Simulation summary

Crystal	Symmetry	Case	Theory	Result
isolated Cr atom on defective free-standing ML 1T-PtSe₂ (one V_Se, upper Se sublayer)	-	adsorbed from above	r2SCAN+rVV10	net Bader charge of Cr 0.97 e; site-projected moment of Cr (Hirshfeld scheme) 3.86 μB; total magnetisation 4 μB; minimum Cr–Pt distance 2.49 angstrom
cubic Al₃Sc	Pm3̄m, No. 221	Cr_Sc at the (111) SISF, displacement vector 1/3[1̄1̄2]	DFT-r2SCAN	Q_Bader(Cr), site nearest the fault plane 0.16 e; d_min(Cr–X) at the site nearest the fault plane, X = any neighboring atom 2.773 angstrom; QTAIM charge of Cr at a site remote from the fault 0.21 e; distance between Cr and its closest neighboring atom, far from the fault 2.831 angstrom; relaxation volume Ω_rel in the bulk-like region distant from the fault -6.7 Å³
adsorbate-free Si(100) with buckled Si-Si dimers in a p(2×2) arrangement	-	Cr atom (bonded to 6 C) of intact adsorbed Cr(CO)6, at a coverage of 0.85/nm²	r2SCAN on r2SCAN+rVV10 geometries	Cr Bader charge (ground state) 1.23 e
gaseous dichlorodioxochromium (CrO2Cl2)	-	Cr atom (bonded to 2 O and 2 Cl), single molecule in vacuum	r2SCAN on r2SCAN+rVV10 geometries	Cr Bader charge (ground state) 1.95 e; Bader charge of Cr with the core hole (hole charge included) 1.70 e